{"compound": "the reaction Rh(C2H4)2(acac)* → Rh(C2H4)(acac)* + C2H4* on Rh(211)", "system": "acac: acetylacetonate", "method": "harmonic transition-state theory on rev-vdW-DF2", "remark": "this method missed its lab check on barriers; DFT didn't follow the whole path", "log10 of the forward rate constant in s⁻¹ at 200 °C": 10.5, "log10 of the forward rate constant in s⁻¹ at 300 °C": 11.1, "log10 of the forward rate constant in s⁻¹ at 400 °C": 11.5, "log10 of the backward rate constant in site⁻¹ s⁻¹ at 300 °C and unit coverages": -3.5, "log10 γ at 300 °C, γ = reaction probability per gas-surface collision": 0.0}
{"compound": "reaction Ti(NH3)Cp2* → Ti(NH3)(Cp)* + (Cp)* on N/Ti-terminated TiN(100)", "method": "harmonic transition-state theory on r2SCAN+rVV10//rev-vdW-DF2", "remark": "the same calculation in rev-vdW-DF2 missed its lab check on barriers; DFT didn't follow the whole path", "log10 of the forward rate constant in s⁻¹ at 200 °C": 8.5, "log10 of the forward rate constant in s⁻¹ at 300 °C": 9.3, "log10 of the forward rate constant in s⁻¹ at 400 °C": 9.9, "log10 of the backward rate constant in site⁻¹ s⁻¹ at 300 °C and unit coverages": 8.1}
{"compound": "reaction Ru(acac)3* → Ru(CH3C(O)CHC(CH2)O)(acac)2* + H* on Ru(0001) precovered with 1.3 acac per nm²", "system": "1.59 nm² cell, acac: acetylacetonate", "method": "harmonic transition-state theory on rev-vdW-DF2", "remark": "this method missed its lab check on clean surfaces' barriers; may be too fast, as any rise to the separated fragments isn't counted", "log10 of the forward rate constant in s⁻¹ at 200 °C": 12.5, "log10 of the forward rate constant in s⁻¹ at 300 °C": 12.6, "log10 of the forward rate constant in s⁻¹ at 400 °C": 12.6}
{"compound": "reaction TiCpCl* → Ti(Cp)* + Cl* on Al-terminated γ-TiAl(110)", "method": "harmonic transition-state theory on r2SCAN+rVV10//rev-vdW-DF2", "remark": "the same calculation in rev-vdW-DF2 missed its lab check on barriers; the energy of spin polarization is rev-vdW-DF2's; the slab's lower magnetic state isn't used", "log10 of the forward rate constant in s⁻¹ at 200 °C": 7.2, "log10 of the forward rate constant in s⁻¹ at 300 °C": 8.2, "log10 of the forward rate constant in s⁻¹ at 400 °C": 9.0, "log10 of the backward rate constant in site⁻¹ s⁻¹ at 300 °C and unit coverages": 10.6}
{"compound": "the reaction IrCl3* + Zn* → IrCl2* + ZnCl* on Ir(111)", "method": "harmonic transition-state theory on RPBE//rev-vdW-DF2", "remark": "the saddle is only one stage's, and another may be higher; DFT didn't follow the whole path", "log10(kf/s⁻¹) at 200 °C, per site at unit coverages": 11.3, "log10(kf/s⁻¹) at 300 °C, per site at unit coverages": 11.5, "log10(kf/s⁻¹) at 400 °C, per site at unit coverages": 11.7}
{"compound": "SiI3(ads) → SiI2(ads) + I(ads) on Si-terminated Mo3Si(110)", "method": "harmonic transition-state theory on rev-vdW-DF2", "remark": "this method missed its lab check on barriers", "log10 of the forward rate constant in s⁻¹ at 200 °C": 11.0, "log10 of the forward rate constant in s⁻¹ at 300 °C": 11.3, "log10 of the forward rate constant in s⁻¹ at 400 °C": 11.5, "log10 of the backward rate constant in site⁻¹ s⁻¹ at 300 °C and unit coverages": 9.5}
{"compound": "Al(CH3)3F* + RuF4* → Al(CH3)2F* + Ru(CH3)F4* on RuAl(100) (Al termination)", "method": "harmonic transition-state theory on r2SCAN+rVV10//rev-vdW-DF2", "remark": "the same calculation in rev-vdW-DF2 missed its lab check on barriers; the barrier may be too low, as DFT didn't follow the whole path; only an estimate, as no saddle converged", "log10(kf/s⁻¹) at 200 °C, per site at unit coverages": 1.4, "log10(kf/s⁻¹) at 300 °C, per site at unit coverages": 3.5, "log10(kf/s⁻¹) at 400 °C, per site at unit coverages": 4.9, "log10 of the backward rate constant in site⁻¹ s⁻¹ at 300 °C and unit coverages": 4.3}
{"compound": "breakdown of CoH(PF3)4 already adsorbed on Al/Co-terminated CoAl(110) into CoH(PF3)3* and PF3*", "method": "harmonic transition-state theory on RPBE//rev-vdW-DF2", "remark": "only an estimate, as no saddle converged; a reactant or product has no intact minimum; further bonds break past the saddle; the reactant is unbound in this method, so this means little", "log10 of the forward rate constant in s⁻¹ at 200 °C": -8.4, "log10 of the forward rate constant in s⁻¹ at 300 °C": -4.7, "log10 of the forward rate constant in s⁻¹ at 400 °C": -2.1}
{"compound": "elementary step SiBr3CH3* + * → SiBr2CH3* + Br* on C54-TiSi2(111) with Si termination", "method": "harmonic transition-state theory on r2SCAN+rVV10//rev-vdW-DF2", "remark": "the same calculation in rev-vdW-DF2 missed its lab check on barriers", "log10 of the forward rate constant in s⁻¹ at 200 °C": 6.3, "log10 of the forward rate constant in s⁻¹ at 300 °C": 7.4, "log10 of the forward rate constant in s⁻¹ at 400 °C": 8.2, "log10 of the backward rate constant in site⁻¹ s⁻¹ at 300 °C and unit coverages": 1.5, "log10 γ at 300 °C, γ = reaction probability per gas-surface collision": -5.7}
{"compound": "the reaction Sc(CH3C(O)CHC(CH2)O)* → Sc* + CH3C(O)CHC(CH2)O* on Al/Sc-terminated Al3Sc(111)", "method": "harmonic transition-state theory on r2SCAN+rVV10//rev-vdW-DF2", "remark": "the same calculation in rev-vdW-DF2 missed its lab check on barriers; the saddle has no imaginary mode on a rigid slab; DFT didn't follow the whole path", "log10 of the forward rate constant in s⁻¹ at 200 °C": -9.3, "log10 of the forward rate constant in s⁻¹ at 300 °C": -5.5, "log10 of the forward rate constant in s⁻¹ at 400 °C": -2.9, "log10 of the backward rate constant in site⁻¹ s⁻¹ at 300 °C and unit coverages": 6.2}
{"compound": "loss of one H atom from adsorbed CH3CH2CH2CH2 to the Al/Ni-terminated NiAl(110) surface, leaving CH3CH2CH2CH* and H*", "method": "harmonic transition-state theory on r2SCAN+rVV10//rev-vdW-DF2", "remark": "the same calculation in rev-vdW-DF2 missed its lab check on barriers", "log10 of the forward rate constant in s⁻¹ at 200 °C": 6.8, "log10 of the forward rate constant in s⁻¹ at 300 °C": 8.0, "log10 of the forward rate constant in s⁻¹ at 400 °C": 8.7, "log10 of the backward rate constant in site⁻¹ s⁻¹ at 300 °C and unit coverages": 8.4}
{"compound": "CH3C(N)NCHO(a) → CH3C(N)NCO(a) + H(a) on the Cu(111) facet", "method": "harmonic transition-state theory on rev-vdW-DF2", "remark": "this method missed its lab check on barriers", "log10 of the forward rate constant in s⁻¹ at 200 °C": 4.0, "log10 of the forward rate constant in s⁻¹ at 300 °C": 5.8, "log10 of the forward rate constant in s⁻¹ at 400 °C": 7.1, "log10 of the backward rate constant in site⁻¹ s⁻¹ at 300 °C and unit coverages": 7.8}
{"compound": "elementary step Mo(OH)Cl4* + * → MoCl4* + OH* on Mo(111)", "method": "harmonic transition-state theory on r2SCAN+rVV10//rev-vdW-DF2", "remark": "the same calculation in rev-vdW-DF2 missed its lab check on barriers; the path may rise further; only an estimate, as no saddle converged; further bonds break past the saddle", "log10 of the forward rate constant in s⁻¹ at 200 °C": 11.4, "log10 of the forward rate constant in s⁻¹ at 300 °C": 12.0, "log10 of the forward rate constant in s⁻¹ at 400 °C": 12.2, "log10 of the backward rate constant in site⁻¹ s⁻¹ at 300 °C and unit coverages": 13.1}
{"compound": "elementary step CCHCHCO* + * → CHCHC* + CO* on Ni(111)", "method": "harmonic transition-state theory on r2SCAN+rVV10//rev-vdW-DF2", "remark": "the same calculation in rev-vdW-DF2 missed its lab check on barriers", "log10 of the forward rate constant in s⁻¹ at 200 °C": 8.5, "log10 of the forward rate constant in s⁻¹ at 300 °C": 9.4, "log10 of the forward rate constant in s⁻¹ at 400 °C": 9.9, "log10 of the backward rate constant in site⁻¹ s⁻¹ at 300 °C and unit coverages": 3.4}
{"compound": "Mo(PF3)2(ads) → Mo(PF3)(ads) + PF3(ads) on hexagonal MoSi2(10-11) (Si termination)", "method": "harmonic transition-state theory on r2SCAN+rVV10//rev-vdW-DF2", "remark": "the same calculation in rev-vdW-DF2 missed its lab check on barriers; only an estimate, as no saddle converged", "log10 of the forward rate constant in s⁻¹ at 200 °C": -2.8, "log10 of the forward rate constant in s⁻¹ at 300 °C": 0.1, "log10 of the forward rate constant in s⁻¹ at 400 °C": 2.1, "log10 of the backward rate constant in site⁻¹ s⁻¹ at 300 °C and unit coverages": 4.2}
{"compound": "TaCl5(a) + Al(a) → TaCl4(a) + AlCl(a) on Al3Ta(110) (Al-terminated)", "method": "harmonic transition-state theory on optB88-vdW//rev-vdW-DF2", "remark": "the same calculation in rev-vdW-DF2 missed its lab check on barriers; a lower path, on which other bonds change too, may exist", "log10(kf/s⁻¹) at 200 °C, per site at unit coverages": 4.5, "log10(kf/s⁻¹) at 300 °C, per site at unit coverages": 6.0, "log10(kf/s⁻¹) at 400 °C, per site at unit coverages": 7.1}
{"compound": "reaction SiH2I2* → SiHI2* + H* on Si-terminated CoSi2(111) precovered with 4.0 (Cp) per nm²", "system": "1.49 nm² of surface per periodic cell", "method": "harmonic transition-state theory on RPBE//rev-vdW-DF2", "remark": "the reactant is unbound in this method, so this means little", "log10 of the forward rate constant in s⁻¹ at 200 °C": -4.3, "log10 of the forward rate constant in s⁻¹ at 300 °C": -1.3, "log10 of the forward rate constant in s⁻¹ at 400 °C": 0.9}
{"compound": "formation of SiOC(CH3)(CHC(CH3)(O))* and H* from SiHOC(CH3)(CHC(CH3)(O))* on MnP-structured RhSi(011) terminated by Si atoms (axes chosen so that b < a < c)", "method": "harmonic transition-state theory on RPBE//rev-vdW-DF2", "log10 of the forward rate constant in s⁻¹ at 200 °C": 6.6, "log10 of the forward rate constant in s⁻¹ at 300 °C": 7.8, "log10 of the forward rate constant in s⁻¹ at 400 °C": 8.7, "log10 of the backward rate constant in site⁻¹ s⁻¹ at 300 °C and unit coverages": 11.9}
{"compound": "the reaction MoO(NH)(OH)Cl2* → MoO(OH)Cl2* + NH* on Mo/N-terminated β-Mo2N(001)", "method": "harmonic transition-state theory on rev-vdW-DF2", "remark": "this method missed its lab check on barriers; a lower path, on which other bonds change too, may exist; a much lower path may exist", "log10 of the forward rate constant in s⁻¹ at 200 °C": -1.3, "log10 of the forward rate constant in s⁻¹ at 300 °C": 1.4, "log10 of the forward rate constant in s⁻¹ at 400 °C": 3.3, "log10 of the backward rate constant in site⁻¹ s⁻¹ at 300 °C and unit coverages": -5.4}
{"compound": "Si2H6* → SiH3SiH2* + H* step on ruthenium/silicon-terminated CsCl-type RuSi(110)", "method": "harmonic transition-state theory on rev-vdW-DF2", "remark": "this method missed its lab check on barriers; an adsorbate has partly split; it probably has a faster way to split", "log10 of the forward rate constant in s⁻¹ at 200 °C": 9.3, "log10 of the forward rate constant in s⁻¹ at 300 °C": 10.2, "log10 of the forward rate constant in s⁻¹ at 400 °C": 10.8}
{"compound": "PtCl2(CO)* → PtCl(CO)* + Cl* step on the Si-terminated PtSi(011) slab (axes b < a < c)", "method": "harmonic transition-state theory on optB88-vdW//rev-vdW-DF2", "remark": "the same calculation in rev-vdW-DF2 missed its lab check on barriers; the saddle is mainly another motion than the bond's breaking; further bonds break past the saddle", "log10 of the forward rate constant in s⁻¹ at 200 °C": 12.3, "log10 of the forward rate constant in s⁻¹ at 300 °C": 12.3, "log10 of the forward rate constant in s⁻¹ at 400 °C": 12.3, "log10 of the backward rate constant in site⁻¹ s⁻¹ at 300 °C and unit coverages": 1.8}
{"compound": "reaction SiH2OC(CH3)(CHC(CH3)(O))* → acac* + SiH2* on Sc/Si-terminated ScSi(010) (axes c < a < b)", "system": "acac: acetylacetonate", "method": "harmonic transition-state theory on rev-vdW-DF2", "remark": "this method missed its lab check on barriers; the program warned about an electronic state", "log10 of the forward rate constant in s⁻¹ at 200 °C": 9.6, "log10 of the forward rate constant in s⁻¹ at 300 °C": 10.3, "log10 of the forward rate constant in s⁻¹ at 400 °C": 10.7, "log10 of the backward rate constant in site⁻¹ s⁻¹ at 300 °C and unit coverages": 5.0}
{"compound": "the reaction CH2CHCH2* → CH2CH* + CH2* on Co/Si-terminated CoSi(100)", "method": "harmonic transition-state theory on RPBE//rev-vdW-DF2", "remark": "the barrier may be too low, as DFT didn't follow the whole path", "log10 of the forward rate constant in s⁻¹ at 200 °C": 1.1, "log10 of the forward rate constant in s⁻¹ at 300 °C": 3.2, "log10 of the forward rate constant in s⁻¹ at 400 °C": 4.7, "log10 of the backward rate constant in site⁻¹ s⁻¹ at 300 °C and unit coverages": 6.5}
{"compound": "reaction Ir(C2H4)(Cp)* → Ir(C2H4)* + (Cp)* on Al/Ir-terminated IrAl(110)", "method": "harmonic transition-state theory on r2SCAN+rVV10//rev-vdW-DF2", "remark": "the same calculation in rev-vdW-DF2 missed its lab check on barriers", "log10 of the forward rate constant in s⁻¹ at 200 °C": 4.5, "log10 of the forward rate constant in s⁻¹ at 300 °C": 6.0, "log10 of the forward rate constant in s⁻¹ at 400 °C": 7.0, "log10 of the backward rate constant in site⁻¹ s⁻¹ at 300 °C and unit coverages": 7.4}